r2SCAN run on CrPt9In2 (No. 123) finished: net moment = 0.00 μB per atom
r2SCAN+U+rVV10 run on Na2MnSnCl6 (No. 146) finished: net moment = 0.00 μB per atom
r2SCAN+rVV10 run on K9Fe2S7 (P213) finished: net moment = 0.00 μB per atom
r2SCAN run on Ca3Mg2Ni13 (No. 166) finished: net moment = 0.26 μB per atom
r2SCAN+rVV10 run on Ba2BiMnTe5 (No. 36) finished: net moment = 0.44 μB per atom
r2SCAN+U run on LiPuF6 (No. 148) finished: net moment = 0.38 μB per atom
r2SCAN run on CuZn11Mo12O48 (No. 1) finished: net moment = 0.01 μB per atom
r2SCAN run on LaY2Mg5 (No. 139) finished: net moment = 0.06 μB per atom
r2SCAN+rVV10 run on YbCd(OH)2Cl2 (No. 156) finished: net moment = 0.02 μB per atom
r2SCAN run on BaSrAl (No. 63) finished: net moment = 0.18 μB per atom
r2SCAN run on Hf2V3Fe (No. 194) finished: net moment = 0.00 μB per atom
r2SCAN run on Sr2MnRh4As3 (P-4m2) finished: net moment = 0.00 μB per atom
r2SCAN run on UNi2B2C (No. 139) finished: net moment = 0.00 μB per atom
r2SCAN run on Ti2CuAu2 (No. 12) finished: net moment = 0.00 μB per atom
r2SCAN+rVV10 run on Pu4AsBr5 (No. 12) finished: net moment = 0.00 μB per atom
r2SCAN run on CaRhO3 (P6322) finished: net moment = 0.00 μB per atom
r2SCAN+rVV10 run on PtF5 (P21/c) finished: net moment = 0.17 μB per atom
r2SCAN run on FeAlB (No. 51) finished: net moment = 0.22 μB per atom
r2SCAN run on NaAgUS3 (No. 11) finished: net moment = 0.33 μB per atom
r2SCAN+U run on Sr3Fe3NbSi2O14 (P321) finished: net moment = 0.22 μB per atom
r2SCAN run on Ba3NpP2N6 (P-3m1) finished: net moment = 0.00 μB per atom
r2SCAN run on YMn2AlC (No. 63) finished: net moment = 0.00 μB per atom
r2SCAN+U+rVV10 run on Li4MoBr6F (F-43m) finished: net moment = 0.00 μB per atom
r2SCAN run on Ba2SrIn2 (No. 127) finished: net moment = 0.04 μB per atom
r2SCAN run on CoNi3 (No. 44) finished: net moment = 1.02 μB per atom [experimental value: Co0.25Ni0.75 (alloy, fcc, Fm-3m): saturation moment per atom 0.876 μB (298 K)]
r2SCAN run on Ba4MnPu3O12 (No. 42) finished: net moment = 0.00 μB per atom
r2SCAN+rVV10 run on La4GeSbN (No. 63) finished: net moment = 0.16 μB per atom
r2SCAN+rVV10 run on Ba2NpSbS6 (No. 123) finished: net moment = 0.00 μB per atom
r2SCAN run on Zr4FeAu (No. 124) finished: net moment = 0.00 μB per atom
r2SCAN+U run on YVO3 (No. 74) finished: net moment = 0.00 μB per atom
r2SCAN run on LiEuGaF6 (No. 163) finished: net moment = 0.78 μB per atom
r2SCAN+U run on CsK2Mo3F12 (R-3m) finished: net moment = 0.17 μB per atom